Calculated properties

With mBEEF, we obtain for the (010) surface of Cu2SbTe3 (Cc) (7.3 Å film) a density of states within about 0.2 eV of the Fermi energy of 0.706 states/eV per atom.
With HSE06, we obtain for a substitutional selenium impurity at the bismuth site in Bi2 O9 Si3 (P63/m) (substitution level 1/4) a theoretical max. energy gap near EF of 3.237 eV, a theoretical ε(lowest unoccupied) − ε(highest occupied) of 1.149 eV, a net magnetic moment of the simulation cell (spin only) of 1 μB and a largest atomic spin magnetic moment of 0.479 μB.
Calculations on Ag1 Al4 Cu3 La2 (P-4m2) with OFR2 yield a density of states within about 0.4 eV of the Fermi energy of 0.633 states/eV per atom.
With r2SCAN, we obtain for a neutral In vacancy (4-fold site) in In2GaAlO6 (P1) (30-atom cell) a net magnetic moment of the simulation cell (spin only) of 3.001 μB and a largest atomic spin magnetic moment of 0.694 μB.